Relaxed structures from a DFT study of CH3CHCH2N(CH3)CH3 adsorbed on Al-terminated Ni2Al3(10-11)

They can include metastable forms and reference structures, such as a clean host or a free molecule. Learned potentials proposed many of the starting structures, and made any amorphous part.

A slab (Al60C5H12NNi30), relaxed in rev-vdW-DF2 with the first 50 atoms held:
108
Lattice="11.7163 0 0 -5.5533 10.3166 0 0 0 25" pbc="T T F"
Al 5.361 1.13 6
Al 1.908 3.193 6
Al -1.546 5.256 6
Al 6.716 7.32 6
Al 3.262 9.383 6
Al 2.685 0.572 6.107
Al 8.154 1.882 6.054
Al -0.769 2.635 6.107
Al 4.7 3.946 6.054
Al 7.493 4.698 6.107
Al 1.246 6.009 6.054
Al 4.039 6.762 6.107
Al -2.208 8.072 6.054
Al 0.585 8.825 6.107
Al 6.055 10.136 6.054
Ni 9.837 0.777 7.418
Ni 6.383 2.841 7.418
Ni 2.929 4.904 7.418
Ni -0.524 6.967 7.418
Ni -3.978 9.031 7.418
Ni 7.162 0.221 7.528
Ni 3.708 2.284 7.528
Ni 0.254 4.348 7.528
Ni -3.2 6.411 7.528
Ni 5.063 8.474 7.528
Al 2.598 0.427 8.839
Al -0.856 2.49 8.839
Al 7.407 4.553 8.839
Al 3.953 6.617 8.839
Al 0.499 8.68 8.839
Al 5.391 1.179 8.892
Al 8.184 1.932 8.946
Al 1.937 3.243 8.892
Al 4.73 3.995 8.946
Al -1.517 5.306 8.892
Al 1.276 6.059 8.946
Al 6.746 7.369 8.892
Al -2.178 8.122 8.946
Al 3.292 9.433 8.892
Al 6.085 10.185 8.946
Ni 7.074 0.074 10.257
Ni 3.62 2.138 10.257
Ni 0.166 4.201 10.257
Ni -3.287 6.264 10.257
Ni 4.975 8.328 10.257
Ni 0.945 1.582 10.366
Ni 9.207 3.645 10.366
Ni 5.753 5.708 10.366
Ni 2.299 7.771 10.366
Ni -1.155 9.835 10.366
Al 8.127 1.801 11.636
Al 4.646 3.859 11.647
Al 1.188 5.937 11.628
Al -2.259 8.006 11.638
Al 5.44 1.227 11.734
Al -0.839 2.495 11.713
Al 1.947 3.298 11.74
Al 7.422 4.574 11.703
Al 3.975 6.662 11.727
Al 6.787 7.419 11.729
Al 0.504 8.71 11.719
Al 6.002 10.04 11.695
Al 2.631 0.481 11.783
Al -1.498 5.346 11.78
Al 3.316 9.484 11.754
Ni 0.858 1.377 13.249
Ni 6.451 2.933 13.248
Ni 9.094 3.459 13.208
Ni 2.98 4.984 13.227
Ni 5.634 5.521 13.189
Ni 2.178 7.577 13.188
Ni -1.285 9.646 13.248
Ni 9.921 0.844 13.304
Ni -0.478 7.054 13.271
Ni -3.973 9.128 13.278
Al 5.306 1.149 14.396
Al 7.966 1.54 14.376
Al -0.686 2.747 14.426
Al 1.981 3.136 14.403
Al 4.563 3.701 14.442
Al 7.536 4.814 14.445
Al 1.07 5.684 14.387
Al 6.6 7.362 14.376
Al -2.43 7.754 14.374
Al 3.339 9.301 14.424
Al -1.563 5.24 14.496
Al 4.019 6.75 14.516
Al 0.656 8.93 14.458
Al 2.665 0.479 14.72
Al 5.97 10.013 14.702
C 2.492 0.312 16.758
N 6.121 10.203 16.846
H 0.901 1.766 16.937
H 10.322 1.523 16.956
H -2.903 9.555 16.977
H 7.118 8.334 17.101
H 4.015 10.23 17.14
H 5.344 8.273 17.247
C 1.125 0.735 17.273
H 4.57 0.801 17.253
C 10.448 0.522 17.393
H 3.464 2.181 17.366
C 3.549 1.095 17.546
C 6.237 8.865 17.483
H 1.105 0.751 18.386
H 10.533 0.612 18.49
H 3.455 0.928 18.636
H 6.331 8.985 18.577

A slab (Al60C5H12NNi30), relaxed in rev-vdW-DF2 with the first 50 atoms held:
108
Lattice="11.7163 0 0 -5.5533 10.3166 0 0 0 25" pbc="T T F"
Al 5.361 1.13 6
Al 1.908 3.193 6
Al -1.546 5.256 6
Al 6.716 7.32 6
Al 3.262 9.383 6
Al 2.685 0.572 6.107
Al 8.154 1.882 6.054
Al -0.769 2.635 6.107
Al 4.7 3.946 6.054
Al 7.493 4.698 6.107
Al 1.246 6.009 6.054
Al 4.039 6.762 6.107
Al -2.208 8.072 6.054
Al 0.585 8.825 6.107
Al 6.055 10.136 6.054
Ni 9.837 0.777 7.418
Ni 6.383 2.841 7.418
Ni 2.929 4.904 7.418
Ni -0.524 6.967 7.418
Ni -3.978 9.031 7.418
Ni 7.162 0.221 7.528
Ni 3.708 2.284 7.528
Ni 0.254 4.348 7.528
Ni -3.2 6.411 7.528
Ni 5.063 8.474 7.528
Al 2.598 0.427 8.839
Al -0.856 2.49 8.839
Al 7.407 4.553 8.839
Al 3.953 6.617 8.839
Al 0.499 8.68 8.839
Al 5.391 1.179 8.892
Al 8.184 1.932 8.946
Al 1.937 3.243 8.892
Al 4.73 3.995 8.946
Al -1.517 5.306 8.892
Al 1.276 6.059 8.946
Al 6.746 7.369 8.892
Al -2.178 8.122 8.946
Al 3.292 9.433 8.892
Al 6.085 10.185 8.946
Ni 7.074 0.074 10.257
Ni 3.62 2.138 10.257
Ni 0.166 4.201 10.257
Ni -3.287 6.264 10.257
Ni 4.975 8.328 10.257
Ni 0.945 1.582 10.366
Ni 9.207 3.645 10.366
Ni 5.753 5.708 10.366
Ni 2.299 7.771 10.366
Ni -1.155 9.835 10.366
Al 8.095 1.816 11.64
Al 1.215 5.937 11.629
Al -2.246 7.983 11.633
Al 6.006 10.047 11.643
Al 2.628 0.472 11.732
Al 5.429 1.225 11.745
Al -0.849 2.505 11.697
Al 1.954 3.304 11.743
Al 4.634 3.848 11.716
Al 7.405 4.568 11.71
Al 6.784 7.403 11.748
Al 0.523 8.696 11.72
Al 3.313 9.493 11.74
Al -1.49 5.34 11.781
Al 3.974 6.659 11.761
Ni 0.841 1.387 13.18
Ni 9.103 3.454 13.207
Ni 5.625 5.546 13.234
Ni -3.933 9.107 13.234
Ni -1.271 9.642 13.182
Ni 9.881 0.883 13.262
Ni 6.397 2.947 13.289
Ni 3.028 4.96 13.296
Ni -0.466 7.047 13.274
Ni 2.188 7.556 13.271
Al 1.044 5.589 14.325
Al 5.23 1.184 14.409
Al 7.929 1.574 14.388
Al -0.652 2.759 14.424
Al 2.058 3.078 14.398
Al 7.544 4.79 14.432
Al 6.657 7.339 14.415
Al -2.388 7.787 14.402
Al 3.283 9.355 14.402
Al 5.901 9.894 14.429
Al 2.675 0.532 14.531
Al -1.579 5.247 14.497
Al 0.633 8.955 14.453
Al 4.004 6.737 14.671
Al 4.682 3.868 14.776
C 4.765 4.103 16.815
H 2.275 5.156 16.798
N 3.902 6.528 16.817
H 5.907 5.93 16.992
H 1.821 6.885 16.954
H 6.882 3.59 17.103
H 5.781 2.207 17.229
H 3.806 3.697 17.189
H 5.203 8.164 17.194
H 3.466 8.578 17.174
C 4.922 5.534 17.303
C 2.547 6.115 17.256
C 5.883 3.278 17.462
C 4.201 7.822 17.484
H 4.896 5.578 18.415
H 2.524 6.008 18.355
H 5.891 3.38 18.565
H 4.153 7.691 18.579

A slab (Al60C5H12NNi30), relaxed in rev-vdW-DF2 with the first 50 atoms held:
108
Lattice="11.7163 0 0 -5.5533 10.3166 0 0 0 25" pbc="T T F"
Al 5.361 1.13 6
Al 1.908 3.193 6
Al -1.546 5.256 6
Al 6.716 7.32 6
Al 3.262 9.383 6
Al 2.685 0.572 6.107
Al 8.154 1.882 6.054
Al -0.769 2.635 6.107
Al 4.7 3.946 6.054
Al 7.493 4.698 6.107
Al 1.246 6.009 6.054
Al 4.039 6.762 6.107
Al -2.208 8.072 6.054
Al 0.585 8.825 6.107
Al 6.055 10.136 6.054
Ni 9.837 0.777 7.418
Ni 6.383 2.841 7.418
Ni 2.929 4.904 7.418
Ni -0.524 6.967 7.418
Ni -3.978 9.031 7.418
Ni 7.162 0.221 7.528
Ni 3.708 2.284 7.528
Ni 0.254 4.348 7.528
Ni -3.2 6.411 7.528
Ni 5.063 8.474 7.528
Al 2.598 0.427 8.839
Al -0.856 2.49 8.839
Al 7.407 4.553 8.839
Al 3.953 6.617 8.839
Al 0.499 8.68 8.839
Al 5.391 1.179 8.892
Al 8.184 1.932 8.946
Al 1.937 3.243 8.892
Al 4.73 3.995 8.946
Al -1.517 5.306 8.892
Al 1.276 6.059 8.946
Al 6.746 7.369 8.892
Al -2.178 8.122 8.946
Al 3.292 9.433 8.892
Al 6.085 10.185 8.946
Ni 7.074 0.074 10.257
Ni 3.62 2.138 10.257
Ni 0.166 4.201 10.257
Ni -3.287 6.264 10.257
Ni 4.975 8.328 10.257
Ni 0.945 1.582 10.366
Ni 9.207 3.645 10.366
Ni 5.753 5.708 10.366
Ni 2.299 7.771 10.366
Ni -1.155 9.835 10.366
Al 8.101 1.793 11.649
Al 4.642 3.873 11.629
Al 1.195 5.942 11.636
Al 6.026 10.055 11.634
Al 2.614 0.433 11.713
Al 5.402 1.236 11.736
Al -0.841 2.511 11.703
Al 7.43 4.598 11.728
Al -1.476 5.354 11.729
Al 3.957 6.644 11.716
Al -2.261 7.976 11.696
Al 3.339 9.477 11.743
Al 1.957 3.282 11.781
Al 6.769 7.422 11.754
Al 0.53 8.732 11.78
Ni 9.905 0.87 13.246
Ni 0.831 1.395 13.207
Ni 6.433 2.92 13.225
Ni 9.085 3.454 13.192
Ni 5.635 5.516 13.187
Ni 2.169 7.581 13.243
Ni -1.242 9.631 13.246
Ni 2.976 4.993 13.273
Ni -0.523 7.06 13.279
Ni -3.893 9.098 13.305
Al 2.765 0.682 14.427
Al 5.429 1.077 14.398
Al 8.014 1.632 14.448
Al -0.724 2.754 14.444
Al 4.525 3.627 14.387
Al -1.673 5.299 14.375
Al 1.019 5.684 14.368
Al 6.803 7.234 14.423
Al 3.202 9.403 14.413
Al 5.862 9.787 14.371
Al 1.894 3.175 14.497
Al 7.469 4.679 14.52
Al 4.115 6.875 14.451
Al -2.288 7.956 14.709
Al 0.558 8.723 14.705
C 0.419 8.643 16.747
N -2.14 8.136 16.849
H 0.812 6.465 16.951
H 1.014 9.534 17.027
H -3.476 9.791 16.96
H -1.217 10.01 16.98
H -1.206 6.233 17.075
H -4.246 8.188 17.142
H 2.208 7.508 17.233
H -2.977 6.233 17.262
C -0.963 8.981 17.287
C 1.119 7.438 17.384
C -3.36 8.787 17.395
C -2.057 6.791 17.48
H -0.976 8.957 18.399
H 0.938 7.369 18.474
H -3.276 8.875 18.493
H -1.934 6.902 18.572

A slab (Al60C5H12NNi30), relaxed in rev-vdW-DF2 with the first 50 atoms held:
108
Lattice="11.7163 0 0 -5.5533 10.3166 0 0 0 25" pbc="T T F"
Al 5.361 1.13 6
Al 1.908 3.193 6
Al -1.546 5.256 6
Al 6.716 7.32 6
Al 3.262 9.383 6
Al 2.685 0.572 6.107
Al 8.154 1.882 6.054
Al -0.769 2.635 6.107
Al 4.7 3.946 6.054
Al 7.493 4.698 6.107
Al 1.246 6.009 6.054
Al 4.039 6.762 6.107
Al -2.208 8.072 6.054
Al 0.585 8.825 6.107
Al 6.055 10.136 6.054
Ni 9.837 0.777 7.418
Ni 6.383 2.841 7.418
Ni 2.929 4.904 7.418
Ni -0.524 6.967 7.418
Ni -3.978 9.031 7.418
Ni 7.162 0.221 7.528
Ni 3.708 2.284 7.528
Ni 0.254 4.348 7.528
Ni -3.2 6.411 7.528
Ni 5.063 8.474 7.528
Al 2.598 0.427 8.839
Al -0.856 2.49 8.839
Al 7.407 4.553 8.839
Al 3.953 6.617 8.839
Al 0.499 8.68 8.839
Al 5.391 1.179 8.892
Al 8.184 1.932 8.946
Al 1.937 3.243 8.892
Al 4.73 3.995 8.946
Al -1.517 5.306 8.892
Al 1.276 6.059 8.946
Al 6.746 7.369 8.892
Al -2.178 8.122 8.946
Al 3.292 9.433 8.892
Al 6.085 10.185 8.946
Ni 7.074 0.074 10.257
Ni 3.62 2.138 10.257
Ni 0.166 4.201 10.257
Ni -3.287 6.264 10.257
Ni 4.975 8.328 10.257
Ni 0.945 1.582 10.366
Ni 9.207 3.645 10.366
Ni 5.753 5.708 10.366
Ni 2.299 7.771 10.366
Ni -1.155 9.835 10.366
Al 8.099 1.813 11.639
Al 1.212 5.93 11.633
Al -2.243 7.988 11.629
Al 6.002 10.044 11.649
Al 2.626 0.461 11.722
Al 5.427 1.23 11.748
Al -0.846 2.513 11.702
Al 1.957 3.296 11.744
Al 4.635 3.855 11.697
Al 7.394 4.553 11.692
Al 6.793 7.404 11.739
Al 0.52 8.699 11.719
Al 3.308 9.493 11.743
Al -1.493 5.342 11.782
Al 3.988 6.672 11.783
Ni 9.886 0.877 13.248
Ni 0.839 1.395 13.174
Ni 9.1 3.455 13.207
Ni 2.2 7.568 13.229
Ni -3.935 9.116 13.232
Ni -1.269 9.63 13.205
Ni 6.408 2.952 13.315
Ni 3.007 4.954 13.271
Ni 5.609 5.531 13.255
Ni -0.473 7.051 13.272
Al 5.274 1.151 14.412
Al 7.95 1.55 14.386
Al -0.689 2.717 14.449
Al 1.987 3.116 14.407
Al 7.579 4.865 14.371
Al 1.075 5.672 14.363
Al 6.594 7.38 14.396
Al -2.432 7.737 14.381
Al 3.327 9.326 14.41
Al 2.687 0.568 14.499
Al -1.533 5.225 14.5
Al 0.661 8.931 14.456
Al 5.917 9.93 14.453
Al 4.617 3.798 14.695
Al 3.957 6.676 14.737
N 4.68 4.044 16.832
H 6.284 5.436 16.798
C 3.702 6.455 16.766
H 2.656 6.821 16.843
H 6.762 3.727 17.032
H 2.664 4.568 16.954
H 5.155 2.01 17.23
H 3.411 2.381 17.218
C 6.016 4.494 17.289
C 3.616 5.021 17.278
H 4.288 8.442 17.439
C 4.399 2.754 17.517
H 5.629 7.306 17.471
C 4.544 7.391 17.646
H 6.013 4.643 18.384
H 3.629 5 18.39
H 4.429 2.904 18.611
H 4.366 7.21 18.724
